First-principles data

DFT (r2SCAN) gives Fe substituting for V in CaV2O5 in Pmmn (1 in 8) (remark: not the ground state) a total spin magnetic moment of the cell of 11 μ_B and a maximum local spin moment of 3.736 μ_B. DFT (LDA) gives a Sn_Se center in wurtzite MgSe in P63mc (1/24 substitution) a total spin magnetic moment of the cell of 1.998 μ_B and a maximum local spin moment of 0.567 μ_B. MS1 predicts that a Cl_O center (5-fold site) in MgSr2TeO6 in C2/m (1/24 substitution) has a total spin magnetic moment of the cell of 0.999 μ_B and a maximum local spin moment of 0.230 μ_B. DFT (PBEsol) predicts that a S_P× center in a sheet of CaPS3 (40 atoms per supercell) has a total spin magnetic moment of the cell of 1 μ_B and a maximum local spin moment of 0.146 μ_B. DFT (LDA) gives a Se_N center in AgNCO in P21/m (1/12 substitution) a total spin magnetic moment of the cell of 1 μ_B and a maximum local spin moment of 0.377 μ_B. r2SCAN+D3(BJ) predicts that Sn substituting for W in Ba2WO5 in Pnma (1 in 4) has a total spin magnetic moment of the cell of 2 μ_B and a maximum local spin moment of 0.564 μ_B. MN15-L predicts that a v_Rb× center in CrLiRbO4 in P31c (42 atoms per supercell) has a total spin magnetic moment of the cell of 1 μ_B and a maximum local spin moment of 0.097 μ_B. DD-r2SCANH predicts that a neutral In vacancy (site 1 of 2) in In3Al2N5 in R-3m (40-atom cell) (remark: doubtful) has a total spin magnetic moment of the cell of 0.500 μ_B and a maximum local spin moment of 0.323 μ_B.